At the r²SCAN level, an O atom (bonded to 3 In; 3.39 Å from the defect) at interstitial H (charge -1; as a hydroxyl; nearest metals In at 2.6 Å, In at 2.6 Å, In at 2.7 Å, Ga at 3.1 Å and In at 3.1 Å) in amorphous In-Ga-Zn-O (In:Ga:Zn = 4:1:1) (remark: not checked against measurements; a learned potential made the glass; metals trap two of the electrons, and in HSE06 such forms are almost never as stable as charge +1; includes a lasting rearrangement of the glass; without the cell's charged background, about 0.2 eV higher per unit of positive charge; with the core hole its sign may differ) shows an O 1s binding energy shift in the initial-state approximation, relative to the O mean in the pristine film of -0.43 eV and an O 1s binding energy shift in the initial-state approximation, relative to the same atom without the defect of 0.12 eV.
According to r²SCAN, an O atom (bonded to 2 In and 2 Ga; 2.69 Å from the defect) at an O vacancy (charge 0; the missing O was bonded to 2 In and 2 Ga; nearest metals Ga at 1.7 Å, Ga at 1.8 Å, In at 2.0 Å, In at 2.4 Å and In at 3.5 Å) in amorphous In-Ga-Zn-O (In:Ga:Zn = 3:2:1) (remark: not checked against measurements; a learned potential made the glass; includes a lasting rearrangement of the glass; with the core hole its sign may differ) has an O 1s binding energy shift in the initial-state approximation, relative to the O mean in the pristine film of 0.43 eV and an O 1s binding energy shift in the initial-state approximation, relative to the same atom without the defect of 0.08 eV.
At the r²SCAN level, an O atom (bonded to 2 In and 2 Ga; to 2 In and 1 Ga without the defect; 3.85 Å from the defect) at interstitial H (charge -1; as H on metal; nearest metals Ga at 1.8 Å, In at 1.9 Å, In at 3.0 Å, In at 3.6 Å and In at 3.7 Å) in In-Ga-O in the amorphous phase (In:Ga at. ratio 1:1) (remark: not checked against measurements; a learned potential made the glass; usually not the lowest form at this charge; includes a lasting rearrangement of the glass; without the cell's charged background, about 0.2 eV higher per unit of positive charge; with the core hole its sign may differ) shows an O 1s binding energy shift in the initial-state approximation, relative to the O mean in the pristine film of 0.65 eV and an O 1s binding energy shift in the initial-state approximation, relative to the same atom without the defect of 0.36 eV.
At the r²SCAN level, an O atom (bonded to 3 Ga; 3.45 Å from the defect) at an O vacancy (charge 0; the missing O was bonded to 3 In and 1 Ga; nearest metals Ga at 1.8 Å, In at 2.0 Å, In at 2.0 Å, In at 2.8 Å and In at 3.6 Å) in In-Ga-O in the amorphous phase (In:Ga at. ratio 1:2) (remark: not checked against measurements; a learned potential made the glass; with the core hole its sign may differ) shows an O 1s binding energy shift in the initial-state approximation, relative to the O mean in the pristine film of 0.76 eV and an O 1s binding energy shift in the initial-state approximation, relative to the same atom without the defect of -0.06 eV.
At the r²SCAN level, an O atom (bonded to 2 In and 2 Ga; 2.70 Å from the defect) at an O vacancy holding one H (charge -1; as H on metal; the missing O was bonded to 1 In and 2 Ga; nearest metals In at 1.5 Å, Ga at 2.1 Å, Ga at 2.1 Å, In at 3.2 Å and Ga at 3.4 Å) in amorphous In-Ga oxide (In:Ga = 2:1) (remark: not checked against measurements; a learned potential made the glass; the structure isn't a minimum in HSE06; it may ionize in a larger cell; metals trap two of the electrons, and in HSE06 such forms are almost never as stable as charge +1; without the cell's charged background, about 0.2 eV higher per unit of positive charge; with the core hole its sign may differ) shows an O 1s binding energy shift in the initial-state approximation, relative to the O mean in the pristine film of -0.27 eV and an O 1s binding energy shift in the initial-state approximation, relative to the same atom without the defect of -0.14 eV.
According to r²SCAN, an O atom (bonded to 1 Ga and 2 Zn; 2.85 Å from the defect) at interstitial H (charge -1; as H on metal; nearest metals Ga at 1.6 Å, Ga at 2.4 Å, Zn at 3.0 Å, Zn at 3.2 Å and Zn at 3.3 Å) in Ga-Zn-O in the amorphous phase (Ga:Zn at. ratio 1:2) (remark: not checked against measurements; a learned potential made the glass; usually not the lowest form at this charge; includes a lasting rearrangement of the glass; without the cell's charged background, about 0.2 eV higher per unit of positive charge; with the core hole its sign may differ) has an O 1s binding energy shift in the initial-state approximation, relative to the O mean in the pristine film of -0.51 eV and an O 1s binding energy shift in the initial-state approximation, relative to the same atom without the defect of 0.06 eV.
According to r²SCAN, an O atom (bonded to 2 Ga and 1 Zn; 3.96 Å from the defect) at interstitial H (charge +1; as a hydroxyl; nearest metals Ga at 2.3 Å, Zn at 2.5 Å, Zn at 2.5 Å, Ga at 2.9 Å and Ga at 3.1 Å) in Ga-Zn-O in the amorphous phase (Ga:Zn at. ratio 2:1) (remark: not checked against measurements; a learned potential made the glass; without the cell's charged background, about 0.2 eV higher per unit of positive charge; with the core hole its sign may differ) has an O 1s binding energy shift in the initial-state approximation, relative to the O mean in the pristine film of -0.16 eV and an O 1s binding energy shift in the initial-state approximation, relative to the same atom without the defect of 0.20 eV.
According to r²SCAN, an O atom (bonded to 2 In and 2 Zn; 3.68 Å from the defect) at interstitial H (charge +1; as a hydroxyl; nearest metals Zn at 2.4 Å, Zn at 2.6 Å, In at 2.7 Å, In at 2.9 Å and In at 2.9 Å) in In-Zn-O in the amorphous phase (In:Zn at. ratio 2:1) (remark: not checked against measurements; a learned potential made the glass; without the cell's charged background, about 0.2 eV higher per unit of positive charge; with the core hole its sign may differ) has an O 1s binding energy shift in the initial-state approximation, relative to the O mean in the pristine film of -0.29 eV and an O 1s binding energy shift in the initial-state approximation, relative to the same atom without the defect of -0.06 eV.
According to r²SCAN, an O atom (bonded to 1 In and 4 Zn; to 1 In and 3 Zn without the defect; 3.97 Å from the defect) at an O vacancy (charge +2; the missing O was bonded to 2 In and 2 Zn; nearest metals Zn at 2.2 Å, Zn at 2.7 Å, In at 2.8 Å, In at 3.0 Å and Zn at 3.1 Å) in In-Zn-O in the amorphous phase (In:Zn at. ratio 1:2) (remark: not checked against measurements; a learned potential made the glass; without the cell's charged background, about 0.2 eV higher per unit of positive charge; with the core hole its sign may differ) has an O 1s binding energy shift in the initial-state approximation, relative to the O mean in the pristine film of -0.01 eV and an O 1s binding energy shift in the initial-state approximation, relative to the same atom without the defect of 0.13 eV.
According to r²SCAN, an O atom (bonded to 2 In, 1 Ga and 1 Zn; 2.67 Å from the defect) at an O vacancy with one H 2.3 Å away (charge -1; as H on metal; the missing O was bonded to 2 In and 1 Ga; the metals nearest to the vacant site are Ga at 1.4 Å, In at 1.8 Å, In at 2.2 Å, Ga at 3.3 Å and Zn at 3.5 Å) in a-InGaZnO4 obtained at a quenching rate of 3 K ps⁻¹ (remark: not checked against measurements; a learned potential made the glass; metals trap two of the electrons, and in HSE06 such forms are almost never as stable as charge +1; without the cell's charged background, about 0.2 eV higher per unit of positive charge; with the core hole its sign may differ) has an O 1s binding energy shift in the initial-state approximation, relative to the O mean in the pristine film of -0.03 eV and an O 1s binding energy shift in the initial-state approximation, relative to the same atom without the defect of -0.10 eV.
According to r²SCAN, an O atom (bonded to 1 In and 3 Zn; 3.89 Å from the defect) at an O vacancy (charge +2; the missing O was bonded to 2 In and 2 Zn; nearest metals Zn at 2.0 Å, In at 2.4 Å, Zn at 2.6 Å, In at 2.9 Å and Zn at 3.3 Å) in amorphous In-Zn oxide (In:Zn = 1:5) (remark: not checked against measurements; a learned potential made the glass; without the cell's charged background, about 0.2 eV higher per unit of positive charge; with the core hole its sign may differ) has an O 1s binding energy shift in the initial-state approximation, relative to the O mean in the pristine film of 0.02 eV and an O 1s binding energy shift in the initial-state approximation, relative to the same atom without the defect of 0.00 eV.